First-principles data

Compound & Symmetry & Functional & γ_surf [J/m^2] \\
\hline
Fe₅Si₃(2 2 1) surface & Cmmm & r²SCAN & 1.97 \\
PBrCl₄(3 0 1) surface & P4/nmm & r²SCAN+rVV10 & 0.21 \\